DFT results

According to HSE06 + SOC, holes in Ba2YGaTe5 (Cmc21) has a maximum S²σ/τ at 300 K for abs(S) ≥ 100 μV/K of 4.3 ×10¹⁰ W/(m K² s).